Formula & Space group & System & Method & Remark & Result \\
\hline
Hf5NbC5 & C2/m & - & r²SCAN & - & ε″ (interband, 0.5 eV) 39; ε″ (interband, 0.75 eV) 26; ε″ (interband, 1 eV) 19; ε″ (interband, 1.25 eV) 18; ε″ (interband, 1.5 eV) 17; ε″ (interband, 2 eV) 17 \\
KLi2RbSe2 & #99 & - & r2SCAN with spin–orbit coupling & - & spin splitting of the valence band 0.00 meV; spin-orbit-induced spin splitting in the conduction band 0.00 meV \\
AgBeF5K & #15 & - & r2SCAN shifted to the HSE06 gap & - & b-axis refractive index at 589 nm 1.48; n(589 nm) for E ⊥ bc 1.56; index of refraction along c at a wavelength of 589 nm 2.07 \\
Pd2AgAu & I4/mmm & - & r²SCAN & - & resistivity × MFP, worst axis 12.1 ×10⁻¹⁶ Ω m² \\
Cl6LaNd & #174 & - & r2SCAN+rVV10 & 4f levels left out & calculated VBM–CBM gap 4.5 eV \\
Au4CaY & #38 & - & r²SCAN & - & ε″ (interband, 0.5 eV) 53; ε″ (interband, 0.75 eV) 30; ε″ (interband, 1 eV) 21; ε″ (interband, 1.25 eV) 28; ε″ (interband, 1.5 eV) 19; ε″ (interband, 2 eV) 17 \\
As3O9V & #9 & - & r2SCAN+U & - & convex hull distance ΔE_hull 34 meV atom⁻¹; volumetric mass density 3.91 g/cm^3 \\
C9H10ClN3O5Ru & #2 & - & r2SCAN+rVV10 shifted to the HSE06 gap & - & refractive index n for 589 nm light polarised at 31° to the c axis 1.76; 589 nm refractive index along an indicatrix axis inclined at 33° to a 1.88; principal refractive index at 589 nm (25° from b) 2.06 \\
Y2Rh5InB2 & P4/mbm & - & r²SCAN & - & mean imaginary part of the interband dielectric function from 800 to 2500 nm 33 \\
As2GeTe3Y6 & #12 & - & r2SCAN+rVV10 & - & Te 5p projected DOS at the Fermi level (states/eV per Te atom) 0.073 \\
LiYbF4 & I41/a & - & r²SCAN & - & mean Bader effective charge Q_B of Li 0.92 e; mean Bader effective charge Q_B of Yb 2.35 e; mean Bader effective charge Q_B of F -0.82 e \\
Ba2BiCdSb & #36 & 121Sb Mössbauer spectrum & r2SCAN+rVV10 & - & Sb isomer shift δ (vs. InSb) 0.73 mm/s; electric quadrupole interaction parameter eQV_zz for antimony 8.34 mm/s; principal component of the electric field gradient at the antimony site -19.0 ×10²¹ V/m²; quadrupole asymmetry parameter for antimony 0.69 \\